DFT results

According to HSE06 on r2SCAN geometries, an O atom (bonded to 1 In and 2 Ga; 3.83 Å from the defect) (the higher in coupling of 2 such) at an O vacancy holding one H (charge +1; as H on metal; the missing O was bonded to 1 In, 1 Ga and 1 Zn; nearest metals Ga at 1.8 Å, In at 2.1 Å, Zn at 2.3 Å, Ga at 3.1 Å and In at 3.7 Å) in amorphous phase of In-Ga-Zn-O with 3:2:1 cation stoichiometry (remark: such values missed their lab check; a learned potential made the glass) has a ¹⁷O quadrupole coupling constant (C_Q) of 5.96 MHz.

At the LAK on r2SCAN geometries level, an O atom (bonded to 1 In and 3 Zn; 3.22 Å from the defect) at an O vacancy holding two H (charge +2; as one H on metal and a hydroxyl; the missing O was bonded to 2 In and 1 Zn; nearest metals Zn at 1.9 Å, In at 2.0 Å, In at 2.0 Å, In at 3.2 Å and Zn at 3.9 Å) in amorphous oxide of In and Zn in the atomic ratio 1:2 (remark: such values missed their lab check; a learned potential made the glass) shows a ¹⁷O quadrupole coupling constant (C_Q) of -3.11 MHz.

At the r2SCAN level, an O atom (bonded to 1 Ga and 3 Zn at 1.88 to 2.15 Å) (the higher in coupling of 2 such) in amorphous Ga-Zn oxide (Ga:Zn = 1:2) (defect-free, quenched sample 3) (remark: such values missed their lab check; a learned potential made the glass) shows a ¹⁷O quadrupole coupling constant (C_Q) of -2.18 MHz and an EFG asymmetry parameter η of 0.77.

At the LAK on r2SCAN geometries level, an O atom (bonded to 1 Ga and 2 Zn; 2.51 Å from the defect) at an O vacancy holding two H (charge 0; as two H on metals; the missing O was bonded to 2 Ga and 1 Zn; nearest metals Ga at 1.7 Å, Ga at 2.0 Å, Zn at 2.4 Å, Zn at 3.0 Å and Zn at 3.3 Å) in amorphous oxide of Ga and Zn in the atomic ratio 1:1 (remark: such values missed their lab check; a learned potential made the glass) shows a ¹⁷O quadrupole coupling constant (C_Q) of 4.65 MHz.

At the LAK on r2SCAN geometries level, an O atom (bonded to 4 Ga; 2.57 Å from the defect) at interstitial H (charge +1; as a hydroxyl; nearest metals Ga at 2.4 Å, Ga at 2.4 Å, Ga at 2.6 Å, Ga at 2.7 Å and Ga at 3.4 Å) in amorphous Ga2O3 (remark: such values missed their lab check; a learned potential made the glass) shows a ¹⁷O quadrupole coupling constant (C_Q) of 2.77 MHz.

At the LAK on r2SCAN geometries level, an O atom (bonded to 1 In and 2 Ga; 2.71 Å from the defect) at an O vacancy holding one H (charge +1; as H on metal; the missing O was bonded to 1 In and 2 Ga; nearest metals Ga at 2.0 Å, In at 2.1 Å, Ga at 2.2 Å, Ga at 3.1 Å and In at 3.6 Å) in amorphous phase of In-Ga-Zn-O with 1:4:1 cation stoichiometry (remark: such values missed their lab check; a learned potential made the glass) shows a ¹⁷O quadrupole coupling constant (C_Q) of 4.77 MHz.

According to HSE06 on r2SCAN geometries, an O atom (bonded to 4 In; 2.58 Å from the defect) at an O vacancy holding one H (charge +1; as H on metal; the missing O was bonded to 4 In; nearest metals In at 2.0 Å, In at 2.4 Å, In at 2.4 Å, In at 2.9 Å and In at 3.4 Å) in amorphous oxide of In and Zn in the atomic ratio 5:1 (remark: such values missed their lab check; a learned potential made the glass) has a ¹⁷O quadrupole coupling constant (C_Q) of 0.84 MHz.

At the HSE06 on r2SCAN geometries level, an O atom (bonded to 2 Ga and 1 Zn at 1.84 to 1.95 Å) in amorphous oxide of Ga and Zn in the atomic ratio 2:1 (pristine, quenched model 3) (remark: such values missed their lab check; a learned potential made the glass) shows a ¹⁷O quadrupole coupling constant (C_Q) of 5.28 MHz.

According to r2SCAN, an O atom (bonded to 2 In and 1 Ga; 2.52 Å from the defect) at an O vacancy holding one H (charge +1; as H on metal; the missing O was bonded to 2 In and 2 Ga; nearest metals Ga at 1.9 Å, Ga at 2.2 Å, In at 2.4 Å, In at 2.4 Å and Zn at 3.5 Å) in amorphous phase of In-Ga-Zn-O with 2:3:1 cation stoichiometry (remark: such values missed their lab check; a learned potential made the glass) has a ¹⁷O quadrupole coupling constant (C_Q) of 5.31 MHz and an EFG asymmetry parameter η of 0.31.

At the r2SCAN level, an O atom (bonded to 2 Ga and 2 Zn; to 2 Ga and 1 Zn without the defect; 3.92 Å from the defect) at an O vacancy holding two H (charge +2; as one H on metal and a hydroxyl; the missing O was bonded to 2 Ga and 2 Zn; nearest metals Zn at 1.5 Å, Ga at 1.9 Å, Zn at 2.2 Å, Ga at 2.3 Å and Ga at 3.3 Å) in amorphous In-Ga-Zn oxide (In:Ga:Zn = 1:3:2) (remark: such values missed their lab check; a learned potential made the glass) shows a ¹⁷O quadrupole coupling constant (C_Q) of 2.47 MHz and an EFG asymmetry parameter η of 0.40.

At the HSE06 on r2SCAN geometries level, an O atom (bonded to 2 In and 2 Zn at 2.01 to 2.18 Å) in amorphous phase of In-Ga-Zn-O with 5:1:3 cation stoichiometry (pristine, quenched model 5) (remark: such values missed their lab check; a learned potential made the glass) shows a ¹⁷O quadrupole coupling constant (C_Q) of 2.00 MHz.

At the HSE06 on r2SCAN geometries level, an O atom (bonded to 4 Zn at 1.89 to 2.18 Å) in amorphous oxide of In and Zn in the atomic ratio 1:5 (pristine, quenched model 4) (remark: such values missed their lab check; a learned potential made the glass) shows a ¹⁷O quadrupole coupling constant (C_Q) of -2.22 MHz.

According to LAK on r2SCAN geometries, an O atom (bonded to 1 In and 2 Ga; 3.08 Å from the defect) at interstitial H (charge -1; as H on metal; nearest metals Ga at 1.5 Å, Ga at 2.5 Å, Ga at 3.0 Å, Ga at 3.1 Å and Ga at 3.3 Å) in amorphous oxide of In and Ga in the atomic ratio 1:2 (remark: such values missed their lab check; a learned potential made the glass; usually not the lowest form at this charge) has a ¹⁷O quadrupole coupling constant (C_Q) of 5.26 MHz.

At the r2SCAN level, an O atom (bonded to 3 In; 4.00 Å from the defect) at an O vacancy with one H 3.3 Å away (charge -1; as H on metal; the missing O was bonded to 2 Ga and 1 Zn; the metals nearest to the vacant site are Ga at 1.6 Å, In at 2.0 Å, Ga at 2.2 Å, Zn at 3.3 Å and In at 3.7 Å) in amorphous phase of In-Ga-Zn-O with 10:1:1 cation stoichiometry (remark: such values missed their lab check; a learned potential made the glass; it may ionize in a larger cell; metals trap two of the electrons, and in HSE06 such forms are almost never as stable as charge +1; includes a lasting rearrangement of the glass) shows a ¹⁷O quadrupole coupling constant (C_Q) of 4.73 MHz and an EFG asymmetry parameter η of 0.61.

According to HSE06 on r2SCAN geometries, an O atom (bonded to 3 Ga at 1.84 to 2.03 Å) (the higher in coupling of 2 such) in amorphous oxide of Ga and Zn in the atomic ratio 5:1 (pristine, quenched model 4) (remark: such values missed their lab check; a learned potential made the glass) has a ¹⁷O quadrupole coupling constant (C_Q) of 5.70 MHz.

At the r2SCAN level, an O atom (bonded to 2 In and 2 Ga at 1.87 to 2.47 Å) in amorphous In-Ga oxide (In:Ga = 2:1) (defect-free, quenched sample 3) (remark: such values missed their lab check; a learned potential made the glass; the sign means little, as η is near 1) shows a ¹⁷O quadrupole coupling constant (C_Q) of 3.41 MHz and an EFG asymmetry parameter η of 1.

At the HSE06 on r2SCAN geometries level, an O atom (bonded to 2 In and 2 Zn; 3.71 Å from the defect) at interstitial H (charge -1; as a hydroxyl; nearest metals Zn at 2.5 Å, In at 2.5 Å, Zn at 2.5 Å, In at 2.9 Å and Zn at 3.1 Å) in amorphous oxide of In and Zn in the atomic ratio 2:1 (remark: such values missed their lab check; a learned potential made the glass; it may ionize in a larger cell; metals trap two of the electrons, and in HSE06 such forms are almost never as stable as charge +1) shows a ¹⁷O quadrupole coupling constant (C_Q) of 2.41 MHz.

At the HSE06 on r2SCAN geometries level, an O atom (bonded to 2 Ga and 1 Zn; 2.70 Å from the defect) at interstitial H (charge -1; as a hydroxyl; nearest metals Ga at 2.4 Å, Ga at 2.4 Å, In at 3.0 Å, In at 3.0 Å and Zn at 3.3 Å) in amorphous phase of In-Ga-Zn-O with 3:1:1 cation stoichiometry (remark: such values missed their lab check; a learned potential made the glass; metals trap two of the electrons, and in HSE06 such forms are almost never as stable as charge +1; includes a lasting rearrangement of the glass) shows a ¹⁷O quadrupole coupling constant (C_Q) of 5.96 MHz.

At the HSE06 on r2SCAN geometries level, an O atom (bonded to 1 In and 3 Zn; 3.57 Å from the defect) at an O vacancy with one H 2.4 Å away (charge -1; as H on metal; the missing O was bonded to 1 In, 1 Ga and 2 Zn; the metals nearest to the vacant site are Zn at 1.5 Å, Zn at 1.6 Å, In at 2.0 Å, Ga at 3.0 Å and Ga at 3.6 Å) in amorphous phase of In-Ga-Zn-O with 1:1:2 cation stoichiometry (remark: such values missed their lab check; a learned potential made the glass; it may ionize in a larger cell; metals trap two of the electrons, and in HSE06 such forms are almost never as stable as charge +1; includes a lasting rearrangement of the glass) shows a ¹⁷O quadrupole coupling constant (C_Q) of -1.48 MHz.

At the HSE06 on r2SCAN geometries level, an O atom (bonded to 2 In and 1 Zn at 2.01 to 2.10 Å) in amorphous phase of In-Ga-Zn-O with 2:1:2 cation stoichiometry (pristine, quenched model 6) (remark: such values missed their lab check; a learned potential made the glass; the sign means little, as η is near 1) shows a ¹⁷O quadrupole coupling constant (C_Q) of -4.63 MHz.

According to HSE06 on r2SCAN geometries, an O atom (bonded to 2 In and 1 Zn at 1.97 to 2.10 Å) in amorphous phase of In-Ga-Zn-O with 2:1:3 cation stoichiometry (pristine, quenched model 3) (remark: such values missed their lab check; a learned potential made the glass) has a ¹⁷O quadrupole coupling constant (C_Q) of 4.54 MHz.

According to r2SCAN, an O atom (bonded to 3 Ga; 3.77 Å from the defect) at an O vacancy with two H 2.2 and 4.7 Å away (charge +2; as one H on metal and a hydroxyl; the missing O was bonded to 2 In, 1 Ga and 1 Zn; the metals nearest to the vacant site are Zn at 2.0 Å, Ga at 2.1 Å, In at 2.5 Å, In at 2.9 Å and Ga at 3.2 Å) in amorphous phase of In-Ga-Zn-O with 1:2:1 cation stoichiometry (remark: such values missed their lab check; a learned potential made the glass) has a ¹⁷O quadrupole coupling constant (C_Q) of 5.02 MHz and an EFG asymmetry parameter η of 0.70.

At the LAK on r2SCAN geometries level, an O atom (bonded to 3 In and 1 Ga; 3.16 Å from the defect) at an O vacancy with one H 3.2 Å away (charge -1; as H on metal; the missing O was bonded to 4 In; the metals nearest to the vacant site are In at 1.8 Å, In at 1.8 Å, In at 2.4 Å, In at 3.8 Å and In at 3.8 Å) in amorphous oxide of In and Ga in the atomic ratio 3:1 (remark: such values missed their lab check; a learned potential made the glass; metals trap two of the electrons, and in HSE06 such forms are almost never as stable as charge +1) shows a ¹⁷O quadrupole coupling constant (C_Q) of 2.12 MHz.

According to r2SCAN, an O atom (bonded to 1 In and 3 Zn at 1.96 to 2.21 Å) in a-InGaZnO4 cooled at a rate of 3 × 10¹² K/s (pristine, quenched model 6) (remark: such values missed their lab check; a learned potential made the glass) has a ¹⁷O quadrupole coupling constant (C_Q) of 3.49 MHz and an EFG asymmetry parameter η of 0.42.